r2SCAN meta-GGA gives post-perovskite CaPtO$_{3}$ a modulus of rigidity of 81 GPa and an elastic modulus of 209 GPa.